Calculated properties

| Formula | System | Functional | Remark | Result |
|---|---|---|---|---|
| the reaction Ir(CH2CHCHCH2)(Cp)* → Ir(cyclo[CCHCHCHCH])(CH2CHCHCH2)* + H* on Ir(100) | - | rev-vdW-DF2 | this method missed its lab check | activation barrier from the adsorbed reactant 0.65 eV; energy of the transition state relative to the gas-phase reactant -0.84 eV |
| (CH3)3CNH2(ads) → CH3C(CH2)(CH3)NH2(ads) + H(ads) on MeCp-covered Ru(0001) (1.9 MeCp/nm²) | periodic surface cell of 1.59 square nanometres | rev-vdW-DF2 | this method missed its lab check on clean surfaces' barriers | activation barrier from the adsorbed reactant 0.72 eV |
| elementary step HCOOH* → COOH* + H* on I-covered Mo(110) with 5.3 preadsorbed I atoms per nm² | periodic surface cell of 1.12 square nanometres | rev-vdW-DF2 | this method missed its lab check on clean surfaces' barriers; the barrier may be too high, as the path starts above the reactants' lowest state; the layer rearranges into a higher form than its reference, and a lower one may exist | activation barrier from the adsorbed reactant 0.35 eV; reverse activation barrier from the separately adsorbed products 0.91 eV; energy of the transition state less that on the clean surface, both relative to the gas 0.78 eV |
| the reaction CH3CH2I* → CH3CHI* + H* on Rh(111) precovered with 5.0 I per nm² | 1.01 nm² cell | RPBE//rev-vdW-DF2 | the reactant is unbound in this method, so this means little | activation barrier from the adsorbed reactant 1.51 eV |